Computed values

hydroxylated m-ZrO2(-111) with 4.5 bridging OH/nm², reaction O-[C4H12NSi]* + Zr(NMe2)4 → O-Zr(NMe2)3* + [C4H12NSi]NMe2* (Zr(NMe2)4 = tetrakis(dimethylamido)zirconium) at a full inhibitor layer of bis(dimethylamino)dimethylsilane (bound by SiMe2(NMe2)2 + H* → SiC4H12N* + C2H7N; 2.3 per nm²), less one molecule per cell,, 1.33 nm² cell, gas at 10 Pa
functional: transition-state theory on r2SCAN+rVV10
remark: not checked against measurements; an unconfirmed saddle; other bonds change too; the product can fall back, so it assumes a further step that takes 1 s; with estimated vibrations
log10 of the net rate per site in s⁻¹ at 150 °C, ignoring competing reactions: -34.9
log10 of the net rate per site in s⁻¹ at 250 °C, ignoring competing reactions: -27.7
log10 of the net rate per site in s⁻¹ at 350 °C, ignoring competing reactions: -25.1

gaseous TiCp(OEt)3
functional: PBE0-D3(BJ)
magnitude of the dipole moment: 1.71 D
E(HOMO): -6.81 eV
calculated energy difference between the LUMO and the HOMO: 6.24 eV
vibrational zero-point energy: 776.8 kJ mol⁻¹
standard entropy S° at 298 K: 585 J/(mol K)
wavenumber of the strongest IR-active mode in the harmonic approximation: 1182 1/cm

clean Si(001)-2×1, reaction PH3(g) → PH2* + H* (dissociative adsorption) at neighbouring atoms of two dimers in one row (bare Si and bare Si), 2.36 nm² cell
functional: r2SCAN+rVV10
remark: not checked against measurements; the path was followed in a higher electronic state
reaction energy with the separated reactants as the zero of energy, to the product: -2.26 eV

Ir3Ge7 (Im-3m), r2SCAN structure
functional: r2SCAN + SOC
G/A (ballistic) across (001): 0.0854 ×10¹⁵ S/m²
G/A (ballistic) across (110): 0.0812 ×10¹⁵ S/m²
G/A (ballistic) across (111): 0.0819 ×10¹⁵ S/m²

amorphous multicomponent oxide with In, Ga and Zn cations in a mole ratio of 1:4:1, O atom (neighbours Ga at 1.90 Å (which has 4 O), Ga at 1.91 Å (4 O), In at 2.25 Å (4 O), Zn at 2.48 Å (5 O); 3.08 Å from the defect) at an O vacancy (charge +1; the missing O was bonded to 1 In and 1 Ga; nearest metals Ga at 1.9 Å, In at 1.9 Å, Ga at 2.7 Å, Zn at 3.0 Å and Ga at 3.6 Å)
functional: r2SCAN
remark: a learned potential made the glass; this form is never the stable one in HSE06
site-projected s spin magnetisation (PAW sphere): 0.007 electrons
p-projected spin density integrated over the atomic PAW sphere: 0.068 electrons

zirconium silicate (#141), silicon-site gadolinium (Gd_Si), in the growth that favours it most, with chemical potentials relative to the elements of -8.08 eV for Gd and -7.11 eV for Si
functional: r2SCAN with HSE06 band edges + a polaron self-interaction correction
remark: not converged with the cell's size; the guest's 4f shell is frozen; not checked against measurements
charge-state 0 formation energy (EF at the VB maximum): 5.66 eV

alpha-quartz SiO2 (P3221), Hf on Si's site next to a vacancy of Si, charge 0, atom: O with 2 O at 1.44 to 1.48 Å and 1 Hf at 2.44 Å, part of the defect
functional: r2SCAN ΔSCF
remark: such values missed their lab check; less sure, as charge may have moved towards the hole
O 1s binding energy shift with respect to the pristine bulk: 3.84 eV
screening contribution to the O 1s binding-energy shift with respect to the pristine crystal: -1.29 eV

gas-phase reaction Hf(CH3O)(MeCp)2(CH3) + Si(OH)(NH2)3 → Hf(OSi(NH2)3)(CH3O)(MeCp)(CH3) + MeCpH, second reactant: a molecular model of a silanol on nitride; surface modeled: silicon nitride; MeCpH: 1-methylcyclopentadiene
functional: PW6B95-D3(BJ)//ωB97X-D3(BJ)
remark: not checked against measurements
ΔH‡ (298 K, singlet path, vs. separated reactants): 51.8 kJ mol⁻¹

diamond-cubic germanium, fluorine at an interstitial site (F_i), charge -1, no free-carrier scattering
functional: r2SCAN + T-matrix and Boltzmann transport
remark: this method missed its lab check on dopants that give free carriers
κL at 300 K with 1 × 10¹⁷ defects/cm³: 60.4 W/m·K
lattice thermal conductivity (LTC) with 1 × 10^18 defects/cm^3 at T = 300 K: 60.1 W/m·K
phonon thermal conductivity at 300 K and a defect density of 1 × 10¹⁹ cm⁻³: 58.3 W/m·K
lattice thermal conductivity at 300 K for a defect concentration of 1 × 10²⁰ cm⁻³: 49.3 W/m·K
lattice thermal conductivity (LTC) with 1 × 10^21 defects/cm^3 at T = 300 K: 30.9 W/m·K

amorphous InGaZnO4, Ga atom (neighbours O at 1.82, 1.85, 1.86 and 1.92 Å; nearest metal Zn at 2.86 Å; 4.12 Å from the defect) at an O vacancy (charge +1; the missing O was bonded to 2 In and 1 Ga; nearest metals In at 1.7 Å, Ga at 1.9 Å, In at 2.3 Å, Ga at 3.7 Å and Ga at 3.7 Å)
functional: r2SCAN
remark: a learned potential made the glass; this form is never the stable one in HSE06
site-projected s spin magnetisation (PAW sphere): 0.003 electrons
p-projected spin density integrated over the atomic PAW sphere: 0.004 electrons
d-projected spin population within the atomic PAW sphere: 0.001 electrons

InAs (F-43m) with Se on 3.7% of the As sites (6.6×10²⁰ cm⁻³), periodic array of neutral dopants, at the undoped r2SCAN+rVV10 lattice, no spin-orbit coupling
functional: TASK on r2SCAN geometries
remark: the same calculation in HSE06 missed its lab check; the sampled k-points may miss some valleys
EF − EV: 1.922 eV
doping-induced increase in optical bandgap: 1.386 eV
electron optical mass: 0.269 m₀
ωp (unscreened): 1.84 eV

gas-phase reaction [ZnHCl]2 → 2 ZnHCl
functional: r2SCAN-D4//PBE0-D3(BJ)
remark: not checked against measurements
heat of dissociation at 298 K: 79.2 kJ mol⁻¹